Computed values

Calculations on Zn4SiS6 (Cc) with r2SCAN (remark: signs depend on the cell's orientation) yield an e31 coefficient of -0.05 C/m², an e32 coefficient of -0.10 C/m², an e33 coefficient of 0.17 C/m² and an e35 coefficient of 0.03 C/m².